Calculated properties

rhombohedral Au3Cu [R-3m, rhombohedral], (11-20) face, 8.5 Å slab by DFT (LDA) (remark: doubtful: it includes the strain energy of another functional's geometry) -> surface energy per unit area 1.9 J/m2
TiV2MoO10 [P4], neutral O vacancy (next to 1 Mo), 28-atom cell by DFT (r2SCAN) -> mean outward relaxation of the nearest neighbours around the defect 0.419 angstrom, maximum displacement of a host atom from its unrelaxed position 0.419 angstrom
Bi5SbS4Te5 [Cm] by DFT (LDA) (remark: doubtful) -> effective mass of electrons 0.15 m_0
CrRh [P4/mmm], Co substituting for Rh, 1 in 16 by DFT (r2SCAN) -> lattice parameter along the a axis 2.618 angstrom, length of lattice vector c 3.645 angstrom, ⟨d⟩ from the doped site to its 12 NNs 2.548 angstrom, lattice volume change on a per-atom basis -0.892 %